DFT results

We ran LDA on monoclinic C34H22S4 (C2/m) (under 0.5 GPa) and found that its mean electron effective mass is 1.74 electron masses.
We ran HSE06 on orthorhombic C8H4Cr2S8P2 (Cmce) (remark: doubtful) and found that its mean electron effective mass is 3.11 electron masses.
When orthorhombic Y2ScGaN4 (Fmmm) is calculated with PBEsol, the mean electron effective mass is 0.21 electron masses.
We ran HSE06 on rhombohedral Rb3K2LiSb2 (R-3m) and found that its mean electron effective mass is 0.16 electron masses.
When SnGeSTe (Pm) is calculated with r2SCAN+rVV10, the mean electron effective mass is 0.30 electron masses.
When tetragonal calcium plumbate (I4/mmm) is calculated with MGGAC, the mean electron effective mass is 0.42 electron masses.
When B3 beryllium telluride (+1.2% uniaxial strain parallel to [110]) is calculated with GAM, the mean electron effective mass is 0.42 electron masses.
We ran PBEsol on Ag2HgSiS3Se (Cm) and found that its mean electron effective mass is 0.12 electron masses.
When rhombohedral SrP2PtO6 (R-3m) is calculated with r2SCAN (remark: doubtful), the mean electron effective mass is 0.89 electron masses.
We ran PBEsol on cubic NaBaCdSb (F-43m) and found that its mean electron effective mass is 0.16 electron masses.
We ran vdW-DF-C09 on rhombohedral LuAuO2 (R-3m) and found that its mean electron effective mass is 0.54 electron masses.
When trigonal ScCuP2Se6 (P-31c) is calculated with r2SCAN+D3(BJ), the mean electron effective mass is 1.28 electron masses.
When tetragonal AgAlSiTe4 (I-4) (+0.8% uniaxial strain parallel to [001]) is calculated with SCAN+rVV10, the mean electron effective mass is 0.45 electron masses.
In experiments on unstrained CaO (phase not stated), the electron mass is 0.68 m_e (700 to 800 K, polaron, Hall mobility). We ran HLE17 on rock-salt CaO (Fm-3m) (-3.6% biaxial strain in the (110) plane, other dimensions held) (remark: doubtful) and found that its mean electron effective mass is 0.63 electron masses.
When tetragonal carbon disulfide (P42/mnm) (under 6 GPa) is calculated with HSE06+D3, the mean electron effective mass is 0.65 electron masses.
When monoclinic CH7N7O4 (Pc) (under biaxial strain of +3.6% in the (001) plane) is calculated with r2SCAN+D3(BJ) (remark: doubtful), the mean electron effective mass is 9.32 electron masses.